Simulation summary

crystal  functional  shortest interfacial contact distance [Å]  interfacial dipole [eV]
Im-3m Fe(100) on P213 RuSi(100), fit 2  r²SCAN+rVV10  2.28  -0.910
hexagonal BN(0001) covered by TaNi3(100), coincidence cell 2  r²SCAN+rVV10  2.15  1.64